BiInLa6 (#123) was studied in r²SCAN, where its hyperbolic bandwidth equals 0.00 eV and its average imaginary part of the interband relative permittivity (800–2500 nm) equals 46.